DFT results

V7Sn in I4/mmm, no. 139, face: (0 0 1) by PBEsol -> share of the equilibrium shape on {001} 17.7 %
La2Y2O in P4/mmm, no. 123 by r2SCAN -> share of the equilibrium shape on {001} 13.2 %
V4Zn5 in I4/mmm, no. 139 by r2SCAN+rVV10 -> share of the equilibrium shape on {001} 6.7 %
Sr2MnO4 in I4/mmm by r2SCAN -> share of the equilibrium shape on {001} 45.2 %
stannite Cu2CdSnSe4 in I-42m, face: (0 0 1) by PBEsol -> share of the equilibrium shape on {001} 24.4 %
Zr4NbNi4P4 in I4/m, no. 87 by r2SCAN -> share of the equilibrium shape on {001} 3.8 %
chalcopyrite BeGeP2 by r2SCAN+rVV10 -> share of the equilibrium shape on {001} 2 %
B11 ZrAg in P4/nmm by r2SCAN -> share of the equilibrium shape on {001} 17.5 %
TbCu2Ga2 in P4/nmm by r2SCAN -> share of the equilibrium shape on {001} 1.1 %
Na2HgSnS4 in I-4, no. 82 by r2SCAN+rVV10 (remark: with most of the surface rearranged) -> share of the equilibrium shape on {001} 6.6 %
chalcopyrite-ordered Ga2SbAs by r2SCAN+rVV10 -> share of the equilibrium shape on {001} 0.0 %
MgC2 in P4_2/mnm, no. 136 by r2SCAN -> share of the equilibrium shape on {001} 44.2 %
VPt8 in I4/mmm, no. 139 by r2SCAN+rVV10 -> share of the equilibrium shape on {001} 6.4 %
CeScSi in I4/mmm, no. 139 by r2SCAN+rVV10 -> share of the equilibrium shape on {001} 20.6 %
SrMg2In2 in I4/mmm, no. 139 by r2SCAN+rVV10 -> share of the equilibrium shape on {001} 1.4 %
LaIr2Ga2 in P4/nmm, face: (0 0 1) by r2SCAN -> share of the equilibrium shape on {001} 2.5 %
Cu2ZnSnSe4 in I-42m, no. 121 by r2SCAN+rVV10 -> share of the equilibrium shape on {001} 19.7 %
BiIn4Se3 in I4/mmm, no. 139 by r2SCAN+rVV10 -> share of the equilibrium shape on {001} 9.7 %
Sc3Sb2S in Immm, no. 71, face: (0 0 1) by r2SCAN -> share of the equilibrium shape on {001} 0.0 %